zinc-blende AlP (space group F-43m) / LDA / volume: 20.0 Å³/atom
CuBaOF (space group P4/nmm) / SevenNet-0 (machine-learned potential) / elastic constant C11: 34.61 GPa / elastic constant C12: 85.18 GPa / elastic constant C13: 58.45 GPa / elastic constant C33: 143.3 GPa / elastic constant C44: -13.19 GPa